First-principles data

Compound & Symmetry & System & Theory & Remark & Result & lab value \\
\hline
monoclinic dicesium zinc tetraiodide & P2$_{1}$/m & - & DFT (PBEsol) & without LO-TO splitting & highest zone-center phonon 183 cm⁻¹ & - \\
orthorhombic AgCu$_{2}$Al$_{4}$ & Cmmm & lattice parameters set to RhCu$_{2}$Al$_{4}$ values & HSE06 hybrid DFT & - & density of states within about 0.2 eV of the Fermi level 0.209 states/eV per atom & - \\
BaFeSeO6 & P312 & - & PET-OMat-S+D3(BJ) (machine-learned potential) & - & bulk modulus 95 GPa & - \\
rhombohedral Na$_{5}$H$_{4}$F & R$\bar{3}$m & (0001)-plane biaxial strain: +1% & DFT (PBEsol) & - & volume 13.6 Å³ per atom & - \\
trigonal Au$_{3}$Cu$_{2}$ & P$\bar{3}$m1 & +2.4% [11$\bar{2}$0] uniaxial strain & BEEF-vdW & - & density of states within about 0.2 eV of the Fermi level 0.320 states/eV per atom; uniaxial stress, positive in tension 0.280 GPa & - \\
tetragonal SnPbSeTe & P4/nmm & (001)-plane biaxial strain: -1.5% & rev-vdW-DF2 & doubtful & refractive index at 589 nm 4.606; extinction coefficient at 589 nm 4.456 & - \\
Hf2MoPt & P4/mmm & - & BEEF-vdW & - & formation energy -0.63 eV per atom & - \\
tetragonal Mo$_{8}$Pd & I4/mmm & - & r2SCAN meta-GGA & - & bulk modulus 253 GPa & - \\
orthorhombic BaAg$_{2}$SiSe$_{2}$Te$_{2}$ & Fmm2 & +3% [001] uniaxial strain & SOGGA & - & energy relative to the unstrained cell 1.661 meV/atom; uniaxial stress, positive in tension 0.655 GPa & - \\
InGaAlTe3 & Cm & +2.4% biaxial strain in the (001) plane & r2SCAN+D3(BJ) & - & volume 33.9 Å³ per atom & - \\
orthorhombic GePb$_{3}$ & Pmmn & - & TPSS & doubtful: it includes the strain energy of another functional's geometry & formation energy 0.35 eV per atom & - \\
face-centered cubic argon & - & - & r2SCAN+D3(BJ) & - & electron effective mass 0.57 electron masses & electron mass = 0.5 m_e (solid, from Wannier series of Xe impurity, impurity exciton spectra) \\
Pb4CdSe5 & I4/mmm & - & r2SCAN meta-GGA & - & electron effective mass 0.21 electron masses & - \\
hexagonal Ti$_{3}$Te$_{4}$ & P6$_{3}$/m & lattice parameters set to Sb$_{3}$Te$_{4}$ values & DFT-LDA & - & density of states within about 0.4 eV of the Fermi level 1.017 states/eV per atom & - \\
cubic uranium monoantimonide & Pm$\bar{3}$m & - & HSE06 hybrid DFT & - & density of states within about 0.2 eV of the Fermi level 0.608 states/eV per atom; spin polarisation near the Fermi level 67.88 %; largest spin moment on one atom 2.685 μB; energy relative to the rocksalt structure 238.7 meV/atom & USb (NaCl type, Fm-3m): ordered moment = 2.82 μB (for U, extrapolated to 0 K, neutron diffraction) \\
MgGeO3 & R3 & -3.6% biaxial strain in the (0001) plane & PET-OMAD-S+D3(BJ) (machine-learned potential) & - & energy relative to the unstrained cell 34.14 meV/atom; mean in-plane stress, positive in tension -16.67 GPa & - \\